Computed values

Crystal  Space group  Case  Theory  Cell volume per atom [Å³/atom]
CrIr3  Pm-3m  -  DFT-LDA  13.2
Ga2AlP3  Cmc2_1  Cmc21 ordered phase, 33% dissimilar pairs  MACE-MPA-0 (machine-learned potential)  20.9
ordered Mo0.75W0.25S2  P-6m2  -  PBE+D3(BJ)  17.3
RuPtGeSi  P2_1  -2.25% (010) biaxial strain  MACE-MPA-0+D3(BJ) (machine-learned potential)  13.7